Simulation summary

Within r2SCAN+U, Ni6MgO7 (space group R-3) is found to have a density of 6.32 g/cm³ and an energy above competing phases of 0 meV/atom.
SnZn3O2N2 (space group Pm) was studied in HSE06, where its calculated least direct gap equals 0.84 eV.